Simulation summary

- Tl2CsScF6 [I4/m], at 4 gigapascals: LAK conduction-band effective mass 0.50 m_0
- titanium orthosilicate [Cmmm], under biaxial strain of +0.5% in the (010) plane: DFT-PBE conduction-band effective mass 0.82 m_0
- InAl5Sb6 [P31m], under biaxial strain of +2.4% in the (10-10) plane: DFT-PBE conduction-band effective mass 0.05 m_0
- MoSeTe [P-6m2]: GLLB-SC conduction-band effective mass 0.68 m_0